r²SCAN predicts that an Ag-for-Pd substitution in Sc2Pd [Fd-3m] (1 in 8) (remark: doubtful: the moment doesn't fit the electron count, so bands are partly filled on this k-mesh) has a total spin magnetic moment of the cell of 0.752 μB and a maximum local spin moment of 0.055 μB.
GGA-PBEsol gives a Fe-for-Ga substitution in ordered In0.75Ga0.25As0.75Sb0.25 [R3m] (1 in 4) (remark: doubtful: the moment doesn't fit the electron count, so bands are partly filled on this k-mesh) a total spin magnetic moment of the cell of 3.222 μB and a maximum local spin moment of 2.615 μB.
r²SCAN gives the neutral O vacancy (site 4 of 4) in KH3Cu2S2O10 [C2/m] (36-atom cell) a total spin magnetic moment of the cell of 4 μB and a maximum local spin moment of 0.733 μB.
r²SCAN predicts that a P-for-O substitution in Rb2CdSe2O6 [R-3m] (1 in 24) has a total spin magnetic moment of the cell of 1 μB and a maximum local spin moment of 0.435 μB.